Relaxed structures from a DFT study of interstitial O near the interface of amorphous HfO2 on amorphous In3GaZn2O8

They can include metastable forms and reference structures, such as a clean host or a free molecule. Learned potentials proposed many of the starting structures, and made any amorphous part.

A periodic cell (Ga10Hf40In30O161Zn20), relaxed in r2SCAN:
261
Lattice="11 0 0 0 11 0 0 0 26.6804" pbc="T T T"
O 5.254 3.285 0.011
In 1.782 9.203 0.246
O 4.363 5.779 0.329
O 5.069 10.907 0.438
O 3.566 8.284 0.742
Ga 0.772 4.1 0.752
In 9.587 1.802 0.949
O 10.408 5.372 0.9
Zn 5.114 1.684 1.087
O 0.498 7.684 1.082
O 7.029 5.349 1.446
Zn 6.935 7.424 1.442
O 7.278 9.71 1.498
O 8.882 7.401 1.592
O 0.747 10.179 1.794
In 1.873 0.912 1.901
O 0.551 2.578 1.904
In 9.65 9.381 1.888
Zn 5.743 4.007 1.962
O 1.881 5.059 1.987
In 4.977 9.508 2.011
In 3.634 6.528 2.072
O 3.535 2.111 2.382
In 8.873 5.311 2.402
O 9.266 0.378 2.484
Ga 0.729 6.489 2.492
O 6.352 2.182 2.55
Zn 7.298 0.271 2.721
O 9.098 3.244 2.806
O 5.439 7.577 2.865
O 3.195 10.419 2.867
Zn 2.944 3.759 3.203
O 4.582 4.898 3.292
O 2.176 7.328 3.309
O 10.438 6.013 3.701
In 1.703 9.279 3.737
Zn 4.263 0.887 3.818
O 5.744 10.621 3.759
O 10.663 9.011 3.863
Zn 7.593 2.618 3.956
In 10.953 3.136 3.972
O 8.244 9.283 4.204
O 0.602 1.111 4.293
O 7.8 5.786 4.333
In 5.589 6.267 4.539
In 9.803 10.886 4.595
O 1.806 3.834 4.736
In 9.282 7.543 4.695
O 8.059 1.003 4.937
O 3.474 1.249 5.497
In 6.674 9.656 5.462
O 3.715 6.755 5.6
O 6.936 3.429 5.718
O 9.877 3.708 5.659
Ga 8.309 4.686 5.784
O 1.984 9.307 5.822
In 1.508 1.028 6.227
In 2.474 5.154 6.179
O 7.352 7.678 6.221
O 6.266 6.713 6.47
O 4.793 9.559 6.452
O 10.058 7.885 6.587
Ga 3.401 8.311 6.559
O 10.634 10.941 6.565
Ga 4.25 0.289 6.873
In 7.617 1.474 6.904
Zn 5.414 3.428 6.95
Zn 0.442 9.128 7.024
O 7.513 10.407 7.231
O 5.554 1.502 7.372
O 3.908 4.392 7.447
O 8.682 5.349 7.455
O 0.989 5.443 7.532
In 10.558 3.927 7.734
O 2.752 0.262 7.922
O 0.842 2.2 7.902
Ga 9.085 7.112 7.899
O 9.049 2.333 8.075
Zn 6.454 6.033 8.298
O 2.829 8.018 8.293
In 10.267 0.53 8.566
O 6.324 4.104 8.732
O 7.577 7.548 8.927
O 0.509 9.746 8.91
Zn 1.427 6.695 8.995
In 7.025 9.646 9.098
Zn 2.119 1.892 9.338
O 10.377 7.009 9.274
Zn 5.39 1.271 9.416
In 2.641 9.762 9.53
In 4.286 4.483 9.56
O 4.988 10.352 9.595
O 7.257 1.259 9.733
O 3.981 2.455 9.836
In 7.985 3.352 9.771
O 10.011 4.23 9.805
O 9.04 10.028 9.751
O 5.273 6.392 9.9
O 2.624 5.631 10.242
Ga 10.504 8.772 10.274
O 10.412 1.205 10.508
O 2.327 0.446 10.739
O 1.325 7.98 10.732
Ga 9.785 5.91 10.776
In 7.016 7.082 11.091
In 3.739 7.176 11.135
O 1.645 2.952 11.178
O 7.988 5.252 11.172
O 6.66 9.117 11.209
In 8.508 0.567 11.26
O 9.188 7.656 11.377
In 10.596 3.026 11.602
O 3.543 9.15 11.59
Ga 5.149 10.124 11.586
Zn 0.76 0.387 11.831
O 8.488 2.691 11.79
In 3.555 1.921 11.914
O 4.054 4.073 12.086
In 2.016 4.777 12.116
O 10.815 9.695 12.086
O 5.424 0.895 12.229
O 10.855 5.23 12.178
O 5.381 6.775 12.584
In 1.344 8.348 12.801
Zn 8.05 4.215 12.919
In 9.147 8.813 13.13
O 8.086 10.716 13.07
O 10.823 1.503 13.152
O 2.585 6.584 13.19
Ga 4.974 5.099 13.273
O 2.614 1.003 13.568
O 5.208 9.863 13.685
O 6.393 4.099 13.808
O 10.718 7.511 13.9
O 1.226 3.926 13.964
Zn 5.875 8.059 14.017
O 7.727 7.693 14.062
Hf 6.36 0.435 14.235
Zn 3.38 10.379 14.34
O 9.198 4.604 14.423
Hf 10.979 5.594 14.389
Zn 9.773 0.723 14.675
Hf 1.185 2.026 14.696
O 2.253 8.773 14.678
O 4.31 5.296 15.011
O 5.203 1.94 15.106
O 8.077 0.456 15.416
Hf 3.144 6.997 15.357
O 0.48 10.943 15.383
Zn 8.294 6.717 15.572
O 10.431 2.428 15.663
O 4.902 7.981 15.695
Hf 5.817 3.909 15.785
O 1.496 5.919 15.841
O 2.463 2.377 16.233
O 5.852 10.768 16.182
O 10.009 5.963 16.265
O 3.115 10.727 16.292
O 7.484 2.824 16.393
Hf 9.265 3.87 16.44
O 6.943 5.471 16.388
Hf 1.367 9.747 16.679
Hf 4.341 1.208 16.859
O 7.657 7.962 17.047
Hf 5.826 8.95 17.216
Hf 7.803 0.94 17.338
O 2.513 7.838 17.293
O 4.643 3.422 17.354
O 10.812 8.303 17.382
O 0.159 4.123 17.593
Hf 0.662 6.432 17.669
O 9.495 10.702 17.671
Hf 2.044 3.332 17.915
O 9.261 2.101 18.244
O 8.639 4.665 18.22
O 5.952 1.292 18.32
Hf 9.055 8.824 18.342
Hf 7.089 6.035 18.354
O 5.319 7.406 18.442
O 4.501 9.923 18.529
O 7.238 10.045 18.53
O 1.304 10.683 18.48
O 3.372 1.886 18.685
O 2.206 5.199 18.729
O 0.913 2.153 19.128
Hf 10.505 0.58 19.235
O 5.984 4.83 19.342
Hf 5.245 3.013 19.448
Hf 10.073 3.694 19.435
Hf 3.609 8.166 19.368
O 10.698 5.884 19.507
O 8.363 7.203 19.488
O 1.498 7.731 19.744
O 10.021 9.497 20.011
Hf 5.92 10.724 20.047
Hf 2.516 0.69 20.109
O 6.847 2.463 20.494
O 4.536 1.064 20.738
O 9.841 1.955 20.701
O 8.737 4.52 20.732
Hf 1.545 5.792 20.652
O 3.636 6.613 20.68
O 2.734 9.719 20.739
O 5.109 9.062 20.914
O 0.651 0.198 21.015
O 0.5 4.005 21.045
O 4.296 3.712 21.149
Hf 9.316 6.364 21.143
Hf 0.718 9.086 21.205
O 7.354 10.694 21.392
O 2.31 1.945 21.733
O 0.123 6.984 21.89
Hf 7.505 3.507 21.985
Hf 0.317 2.158 22.095
O 8.046 7.636 22.075
Hf 4.415 5.509 22.23
O 6.43 5.229 22.364
O 2.276 5.632 22.549
Hf 3.924 9.132 22.584
Hf 4.165 2.178 22.661
Hf 8.248 9.547 22.652
O 1.989 8.549 22.82
O 10.265 9.405 22.808
O 4.161 0.042 23.105
O 8.871 5.401 23.084
O 6.21 2.373 23.235
O 8.949 2.633 23.237
O 4.856 7.377 23.274
O 0.635 0.69 23.736
O 4.079 4.073 23.652
O 0.461 3.275 23.82
Hf 7.263 6.629 23.78
Hf 1.371 6.863 23.842
O 7.307 8.686 24.248
O 8.665 10.941 24.214
Hf 9.743 4.223 24.536
Hf 7.577 1.693 24.628
O 3.285 1.898 24.603
Hf 10.53 10.265 24.716
O 3.754 9.179 24.843
O 6.147 0.217 24.887
O 10.94 5.921 24.918
O 5.773 5.783 24.988
O 2.834 6.293 25.06
Hf 4.129 0.111 25.227
O 0.594 8.508 25.243
Hf 1.187 1.919 25.279
O 8.025 3.523 25.43
O 8.403 6.28 25.493
Hf 3.871 4.32 25.631
Hf 4.531 7.388 25.591
Hf 7.274 9.937 26.112
O 10.852 0.606 26.196
O 10.579 3.124 26.194
O 2.147 3.555 26.298
Zn 6.947 4.865 26.265
O 9.291 9.19 26.263
O 2.395 0.31 26.447
Hf 10.045 7.135 26.381
O 6.12 8.231 26.524
O 7.946 0.981 26.57

A periodic cell (Ga10Hf40In30O161Zn20), relaxed in r2SCAN:
261
Lattice="11 0 0 0 11 0 0 0 26.6804" pbc="T T T"
O 4.337 5.734 0.315
In 1.706 9.259 0.259
O 5.042 0.025 0.519
Ga 0.831 4.077 0.738
O 3.454 8.262 0.701
O 10.497 5.383 0.895
In 9.63 1.824 0.969
Zn 5.013 1.895 1.074
O 0.403 7.776 1.117
O 6.991 5.319 1.418
Zn 6.903 7.424 1.452
O 7.422 9.638 1.452
O 8.858 7.337 1.579
In 9.599 9.39 1.804
O 0.567 2.617 1.918
In 4.829 9.509 1.942
O 0.682 10.209 1.898
In 1.849 0.953 2.023
O 1.932 5.047 1.975
In 3.627 6.504 2.085
Zn 7.193 0.443 2.159
In 8.87 5.248 2.32
O 3.541 2.165 2.418
Zn 5.906 4.133 2.428
Ga 0.717 6.447 2.398
O 9.201 0.403 2.51
O 6.394 2.288 2.487
O 5.329 7.608 2.721
O 9.125 3.185 2.76
O 3.114 10.412 2.939
Zn 3.006 3.803 3.3
O 2.093 7.334 3.292
O 4.581 5.019 3.455
O 5.797 10.726 3.483
O 10.5 5.879 3.648
In 1.523 9.244 3.711
Zn 4.262 0.864 3.807
Zn 7.709 2.43 3.94
O 10.265 9.091 3.896
In 10.969 3.386 3.996
O 7.886 5.58 4.221
O 0.674 1.267 4.25
In 9.912 0.113 4.557
In 5.754 6.564 4.619
In 9.233 7.359 4.637
O 7.273 8.071 4.564
O 1.84 3.938 4.802
O 7.968 0.723 4.989
In 6.701 9.896 5.21
O 3.529 1.356 5.468
O 7.004 3.153 5.643
O 9.765 3.632 5.662
O 3.831 6.921 5.652
O 1.878 9.333 5.759
Ga 8.083 4.682 5.858
In 1.571 1.164 6.212
In 2.602 5.281 6.209
O 4.815 9.708 6.276
O 6.325 5.576 6.364
O 10.711 0.063 6.518
O 10.088 7.732 6.483
Ga 3.385 8.488 6.506
O 8.285 9.541 6.725
Ga 4.305 0.408 6.861
In 7.641 1.569 6.929
Zn 5.483 3.629 6.859
Zn 0.298 9.167 6.941
O 5.59 1.578 7.421
O 7.301 10.501 7.36
O 3.821 4.251 7.496
O 8.805 5.327 7.463
O 1.04 5.508 7.503
In 10.581 3.989 7.675
O 2.787 0.291 7.876
O 0.874 2.258 7.913
Ga 9.15 7.093 7.904
O 9.097 2.33 8.11
Zn 6.386 6.071 8.19
O 2.881 8.101 8.249
In 10.338 0.584 8.558
O 6.345 4.091 8.788
O 7.556 7.552 8.789
O 0.49 9.752 8.837
Zn 1.48 6.736 8.967
In 7.037 9.609 9.236
Zn 2.155 1.946 9.339
O 10.41 7.038 9.272
Zn 5.43 1.293 9.425
In 2.639 9.796 9.499
In 4.32 4.464 9.552
O 5.012 10.359 9.642
O 7.289 1.26 9.772
In 8.015 3.367 9.784
O 10.052 4.245 9.801
O 5.29 6.427 9.845
O 9.05 10.04 9.755
O 4.005 2.442 9.882
O 2.662 5.651 10.235
Ga 10.519 8.795 10.248
O 10.455 1.208 10.514
O 2.327 0.452 10.716
O 1.353 8.02 10.687
Ga 9.813 5.912 10.768
In 7.01 7.022 11.063
In 3.767 7.202 11.105
O 1.671 2.963 11.185
O 8.02 5.238 11.182
In 8.562 0.59 11.278
O 9.169 7.654 11.334
O 6.633 9.048 11.273
In 10.628 3.04 11.595
O 3.532 9.155 11.626
Ga 5.14 10.122 11.619
Zn 0.786 0.384 11.842
O 8.532 2.701 11.804
In 3.568 1.923 11.929
O 4.063 4.07 12.096
In 2.04 4.794 12.107
O 10.82 9.689 12.061
O 10.884 5.253 12.174
O 5.433 0.891 12.257
O 5.381 6.754 12.564
In 1.364 8.355 12.778
Zn 8.065 4.209 12.929
O 10.828 1.497 13.15
In 9.141 8.795 13.099
O 8.094 10.703 13.061
O 2.58 6.59 13.2
Ga 4.98 5.092 13.279
O 2.606 0.99 13.56
O 5.213 9.856 13.699
O 6.404 4.096 13.81
O 10.726 7.519 13.876
O 1.227 3.927 13.955
Zn 5.882 8.046 13.997
O 7.732 7.676 14.052
Hf 6.365 0.431 14.235
Zn 3.38 10.373 14.344
O 9.215 4.609 14.421
Hf 10.992 5.604 14.38
Zn 9.778 0.712 14.672
Hf 1.182 2.031 14.691
O 2.248 8.773 14.681
O 4.314 5.293 15.013
O 5.204 1.937 15.104
O 8.081 0.456 15.41
Hf 3.145 6.995 15.353
O 0.482 10.942 15.381
Zn 8.298 6.715 15.568
O 10.431 2.424 15.662
O 4.907 7.975 15.682
Hf 5.821 3.904 15.785
O 1.498 5.916 15.842
O 2.462 2.379 16.228
O 5.859 10.769 16.187
O 10.013 5.967 16.262
O 3.117 10.726 16.294
O 7.489 2.819 16.39
Hf 9.268 3.873 16.432
O 6.947 5.466 16.384
Hf 1.365 9.742 16.671
Hf 4.343 1.208 16.856
O 7.654 7.957 17.042
Hf 5.823 8.943 17.208
Hf 7.797 0.932 17.333
O 2.517 7.835 17.294
O 4.65 3.416 17.354
O 10.812 8.301 17.377
O 0.147 4.115 17.592
Hf 0.655 6.428 17.663
O 9.49 10.696 17.664
Hf 2.032 3.323 17.913
O 8.635 4.66 18.215
O 5.949 1.284 18.321
O 9.248 2.089 18.257
Hf 9.05 8.819 18.334
Hf 7.084 6.03 18.35
O 5.318 7.398 18.435
O 4.498 9.913 18.527
O 7.234 10.036 18.528
O 1.296 10.677 18.475
O 3.365 1.881 18.678
O 2.194 5.19 18.72
O 0.9 2.144 19.127
Hf 10.492 0.572 19.236
O 5.987 4.823 19.346
Hf 5.242 3.007 19.446
Hf 10.059 3.685 19.435
Hf 3.602 8.156 19.358
O 10.685 5.877 19.504
O 8.354 7.199 19.49
O 1.486 7.724 19.737
O 10.015 9.494 20
Hf 5.911 10.712 20.042
Hf 2.507 0.674 20.091
O 6.83 2.443 20.512
Hf 1.532 5.785 20.64
O 4.523 1.046 20.73
O 9.831 1.949 20.715
O 8.719 4.505 20.731
O 3.627 6.591 20.652
O 2.726 9.707 20.73
O 5.1 9.053 20.918
O 0.644 0.186 21.01
O 0.493 3.999 21.041
O 4.277 3.696 21.13
Hf 9.3 6.35 21.139
Hf 0.708 9.078 21.191
O 7.348 10.676 21.387
O 2.303 1.928 21.717
O 0.103 6.985 21.884
Hf 7.501 3.482 22
Hf 0.323 2.149 22.088
O 8.036 7.615 22.09
Hf 4.4 5.498 22.206
O 6.413 5.2 22.377
O 2.264 5.641 22.533
Hf 4.153 2.153 22.648
Hf 3.911 9.138 22.587
Hf 8.211 9.53 22.661
O 1.966 8.566 22.818
O 10.223 9.406 22.795
O 4.196 0.038 23.113
O 8.858 5.359 23.082
O 6.193 2.362 23.261
O 8.898 2.607 23.291
O 4.803 7.367 23.269
O 4.037 4.056 23.613
O 0.605 0.673 23.73
O 0.439 3.252 23.818
Hf 7.26 6.583 23.796
Hf 1.349 6.869 23.823
O 7.271 8.645 24.256
O 8.608 10.917 24.263
Hf 9.728 4.202 24.549
O 3.216 1.843 24.557
Hf 7.518 1.709 24.692
Hf 10.506 10.247 24.691
O 3.749 9.2 24.846
O 6.131 0.189 24.932
O 10.93 5.908 24.9
O 5.756 5.79 24.988
O 2.801 6.298 25.044
O 0.584 8.502 25.232
Hf 4.121 0.121 25.26
Hf 1.175 1.886 25.278
O 8.048 3.508 25.506
O 8.401 6.265 25.488
Hf 3.857 4.309 25.583
Hf 4.484 7.379 25.581
Hf 7.286 9.871 26.058
O 10.835 0.56 26.207
O 10.601 3.11 26.199
O 9.291 9.143 26.209
O 5.296 3.145 26.337
O 2.17 3.506 26.283
Zn 6.76 4.699 26.298
Hf 10.027 7.112 26.35
O 2.374 0.314 26.503
O 6.034 8.29 26.547
O 7.92 0.957 26.668

A periodic cell (Ga10Hf40In30O161Zn20, charge +2), relaxed in r2SCAN:
261
Lattice="11 0 0 0 11 0 0 0 26.6804" pbc="T T T"
O 7.912 0.961 0.011
O 4.345 5.758 0.333
In 1.698 9.263 0.255
O 5.034 0.075 0.519
Ga 0.839 4.097 0.742
O 3.449 8.273 0.718
O 10.502 5.406 0.912
In 9.643 1.85 0.963
Zn 4.975 1.946 1.062
O 0.389 7.801 1.135
O 6.995 5.354 1.419
Zn 6.905 7.437 1.439
O 7.423 9.647 1.458
O 8.85 7.362 1.621
In 9.607 9.415 1.793
O 0.56 2.635 1.924
In 4.812 9.528 1.899
O 0.674 10.234 1.904
Zn 7.17 0.506 2.008
In 1.854 0.973 1.964
O 1.936 5.065 1.988
In 3.653 6.535 2.11
In 8.87 5.27 2.331
O 3.52 2.207 2.408
Zn 5.889 4.171 2.408
Ga 0.723 6.464 2.406
O 9.176 0.432 2.506
O 6.39 2.33 2.462
O 9.115 3.21 2.777
O 5.378 7.663 2.78
O 3.108 10.443 2.927
Zn 2.994 3.842 3.305
O 2.102 7.353 3.299
O 5.77 10.807 3.388
O 4.586 5.049 3.469
O 10.508 5.889 3.665
In 1.529 9.266 3.698
Zn 4.219 0.914 3.781
Zn 7.69 2.406 3.914
O 10.253 9.11 3.899
In 10.964 3.424 3.991
O 7.888 5.659 4.244
O 0.66 1.305 4.261
In 9.921 0.138 4.527
In 9.245 7.387 4.649
In 5.769 6.585 4.665
O 1.843 3.916 4.833
O 7.285 8.113 4.935
O 7.952 0.679 5.004
In 6.573 9.97 5.085
O 3.543 1.394 5.471
O 7.021 3.135 5.631
O 9.761 3.641 5.671
O 3.848 6.908 5.676
O 1.89 9.32 5.745
Ga 8.085 4.682 5.851
In 1.575 1.259 6.194
In 2.623 5.266 6.226
O 4.794 9.728 6.268
O 6.312 5.521 6.381
O 10.732 0.082 6.505
O 10.079 7.774 6.516
Ga 3.384 8.477 6.504
Zn 5.495 3.612 6.847
Ga 4.269 0.414 6.863
In 7.655 1.55 6.913
Zn 0.358 9.174 6.949
O 8.675 9.764 6.925
O 7.41 10.243 7.212
O 5.641 1.491 7.406
O 3.823 4.193 7.501
O 8.801 5.324 7.465
O 1.04 5.531 7.496
In 10.584 4 7.674
O 2.759 0.314 7.874
O 0.872 2.279 7.921
Ga 9.164 7.073 7.93
O 9.098 2.283 8.11
Zn 6.407 6.068 8.194
O 2.879 8.099 8.244
In 10.378 0.569 8.572
O 6.356 4.037 8.777
O 7.561 7.588 8.752
O 0.507 9.743 8.838
Zn 1.49 6.726 8.986
Zn 2.164 1.935 9.34
O 10.421 7.013 9.283
In 7.051 9.651 9.287
Zn 5.446 1.277 9.434
In 2.656 9.784 9.5
In 4.336 4.444 9.556
O 5.01 10.337 9.626
O 7.314 1.095 9.711
In 8.026 3.345 9.765
O 10.052 4.225 9.789
O 5.321 6.396 9.845
O 9.08 10.021 9.784
O 4.024 2.419 9.876
O 2.677 5.638 10.231
Ga 10.536 8.782 10.258
O 10.495 1.192 10.531
O 2.334 0.442 10.707
O 1.342 7.999 10.682
Ga 9.816 5.898 10.774
In 7.026 7.017 11.08
In 3.793 7.174 11.116
O 1.681 2.945 11.181
O 8.028 5.223 11.176
In 8.603 0.562 11.296
O 9.178 7.645 11.337
O 6.635 9.041 11.293
In 10.631 3.039 11.589
O 3.529 9.133 11.601
Ga 5.132 10.105 11.63
O 8.509 2.673 11.754
Zn 0.832 0.392 11.888
In 3.584 1.917 11.928
O 4.075 4.058 12.085
In 2.05 4.777 12.111
O 10.849 9.691 12.076
O 5.439 0.882 12.242
O 10.888 5.223 12.165
O 5.396 6.739 12.564
In 1.369 8.326 12.777
Zn 8.057 4.179 12.917
O 10.786 1.491 13.148
In 9.159 8.778 13.11
O 8.125 10.697 13.086
O 2.599 6.574 13.181
Ga 4.989 5.077 13.279
O 2.55 0.941 13.507
O 5.2 9.85 13.688
O 6.404 4.068 13.81
O 1.218 3.889 13.944
O 10.727 7.482 13.863
O 7.732 7.66 14.039
Zn 5.883 8.041 14.002
Hf 6.352 0.428 14.246
Zn 3.368 10.35 14.342
O 9.219 4.553 14.408
Hf 10.984 5.569 14.38
Zn 9.746 0.67 14.662
Hf 1.175 1.992 14.699
O 2.239 8.753 14.674
O 4.312 5.282 15.007
O 5.181 1.925 15.096
O 8.056 0.445 15.426
Hf 3.139 6.984 15.355
O 0.464 10.932 15.371
O 10.4 2.397 15.643
Zn 8.287 6.72 15.571
O 4.9 7.967 15.677
Hf 5.805 3.896 15.788
O 1.487 5.898 15.83
O 2.443 2.366 16.217
O 5.83 10.757 16.177
O 9.99 5.946 16.251
O 3.093 10.723 16.277
O 7.467 2.809 16.4
Hf 9.241 3.862 16.439
O 6.953 5.449 16.38
Hf 1.351 9.727 16.677
Hf 4.328 1.192 16.858
O 7.641 7.952 17.039
Hf 5.809 8.939 17.206
Hf 7.786 0.928 17.347
O 2.495 7.828 17.28
O 4.624 3.407 17.35
O 10.795 8.292 17.369
O 0.14 4.099 17.571
Hf 0.649 6.422 17.654
O 9.48 10.698 17.67
Hf 2.032 3.321 17.907
O 9.252 2.101 18.235
O 8.631 4.664 18.223
O 5.935 1.275 18.32
Hf 7.063 6.043 18.344
Hf 9.04 8.818 18.337
O 5.308 7.389 18.432
O 4.484 9.909 18.519
O 7.221 10.031 18.523
O 1.287 10.672 18.471
O 3.354 1.869 18.672
O 2.18 5.188 18.711
O 0.897 2.146 19.123
Hf 10.489 0.571 19.235
O 5.993 4.804 19.331
Hf 5.228 2.992 19.445
Hf 10.07 3.686 19.437
Hf 3.596 8.155 19.37
O 10.681 5.873 19.493
O 8.343 7.196 19.487
O 1.484 7.725 19.737
O 10.01 9.489 19.999
Hf 5.9 10.702 20.042
Hf 2.501 0.673 20.094
O 6.827 2.441 20.502
Hf 1.53 5.786 20.639
O 3.622 6.578 20.646
O 4.519 1.048 20.726
O 9.825 1.952 20.706
O 8.723 4.502 20.734
O 2.718 9.708 20.734
O 5.083 9.043 20.912
O 0.636 0.188 21.008
O 0.494 3.998 21.038
O 4.28 3.698 21.132
Hf 9.293 6.354 21.135
Hf 0.7 9.078 21.192
O 7.339 10.673 21.385
O 2.299 1.929 21.716
O 0.099 6.986 21.878
Hf 7.494 3.484 21.992
Hf 0.319 2.148 22.082
O 8.033 7.621 22.091
Hf 4.396 5.501 22.21
O 6.412 5.204 22.377
O 2.26 5.645 22.536
Hf 4.146 2.159 22.648
Hf 3.901 9.144 22.591
Hf 8.205 9.535 22.662
O 1.956 8.571 22.825
O 10.216 9.414 22.799
O 4.199 0.043 23.113
O 8.857 5.368 23.086
O 6.19 2.365 23.261
O 8.888 2.611 23.291
O 4.788 7.373 23.273
O 4.034 4.062 23.62
O 0.602 0.679 23.728
O 0.434 3.257 23.814
Hf 7.262 6.584 23.792
Hf 1.347 6.871 23.82
O 7.262 8.644 24.262
O 8.6 10.919 24.278
Hf 9.727 4.205 24.544
O 3.208 1.846 24.557
Hf 7.509 1.722 24.688
Hf 10.507 10.257 24.688
O 6.132 0.19 24.934
O 10.928 5.913 24.905
O 3.739 9.21 24.857
O 5.755 5.808 24.994
O 2.799 6.308 25.057
O 0.577 8.505 25.239
Hf 4.12 0.132 25.255
Hf 1.172 1.904 25.267
O 8.056 3.507 25.52
O 8.397 6.277 25.5
Hf 3.855 4.333 25.589
Hf 4.479 7.389 25.575
Hf 7.294 9.867 26.034
O 10.829 0.581 26.206
O 10.61 3.137 26.203
O 9.293 9.148 26.218
O 5.306 3.174 26.328
O 2.179 3.509 26.296
Zn 6.774 4.716 26.295
Hf 10.034 7.116 26.35
O 2.369 0.316 26.505
O 6.015 8.322 26.571
